DFT results

orthorhombic Ti3Zr3Te4 in Amm2
functional: LDA
remark: doubtful: it includes the strain energy of another functional's geometry
mixing enthalpy with respect to I4/mmm Zr3Te2 and I4/mmm Ti3Te2: 39.18 meV per atom